DFT results

compound	system	method	remark	log10 of the uptake rate ratio of Ru(0001) to SiO₂ at 150 °C
bare Ru(0001) versus amorphous SiO2 with 4.1 OH per nm²	initial uptake of tricarbonyl(trimethylenemethane)ruthenium after the inhibitor (dimethylamino)trimethylsilane (100 Pa; a layer with a one-molecule gap in each cell wherever it stays), precursor at 10 Pa	transition-state theory on rev-vdW-DF2//r2SCAN+rVV10 (no better than guessing on published processes)	this method missed its lab check on sticking probabilities; first steps on ideal surfaces, not a film's selectivity; one patch of a glass that a learned potential made; the reference surface relaxed to a lower form; the slab has a lower form; this approach missed its lab check on selectivity; uptake on Ru(0001) may be too high; uptake on SiO2 is rough	20.2